Calculated properties

Ba3GeTe4 (space group #221) was studied in r2SCAN meta-GGA (remark: doubtful: it includes the strain energy of another functional's geometry), where its formation energy equals -1.39 eV atom⁻¹.
Cs2ZrI6 (space group #225) (+1.6% (001) biaxial strain) was studied in DFT (PBEsol), where its E_strained − E_unstrained equals 0.949 meV atom⁻¹ and its average in-plane stress (σ_xx + σ_yy)/2 (tensile > 0) equals 0.217 GPa.
CdI2-type MgI2 (space group #164) (+2.4% (0001) biaxial strain) was studied in GW (G₀W₀@PBE), where its computed band gap E_g equals 4.86 eV.
RuRh2CoAl4 (space group #99) (-1.5% (001) biaxial strain) was studied in DFT (PBEsol), where its D(E) averaged from about 0.2 eV below to about 0.2 eV above E_F equals 0.286 states/eV per atom, its E_strained − E_unstrained equals 7.147 meV atom⁻¹ and its average in-plane stress (σ_xx + σ_yy)/2 (tensile > 0) equals -6.092 GPa.